Computed values

quartz-type GaAsO$_4$ was studied in r2SCAN+rVV10, where its interband spacing to the next-higher band at the electron band edge equals 1.94 eV, its smallest energy separation to the next band among states near the valence band maximum equals 0.00 eV, its effective hole mass m$_h$* along the direction of smallest mass equals 9.98 mₑ, its m$_h$* along the heaviest direction equals 14.66 mₑ, its energy separation between the VBM and the opposite-spin valence band edge equals 0.00 eV and its VB1–VB2 splitting at the VBM equals 0.02 eV. Within r2SCAN+rVV10, tetragonal NaPrO$_2$ [I4$_1$/amd, #141] is found to have an interband spacing to the next-higher band at the electron band edge of 0.37 eV, a smallest energy separation to the next band among states near the valence band maximum of 0.00 eV, an effective hole mass m$_h$* along the direction of smallest mass of 0.66 mₑ, an energy separation between the VBM and the opposite-spin valence band edge of 0.00 eV and a VB1–VB2 splitting at the VBM of 0.00 eV.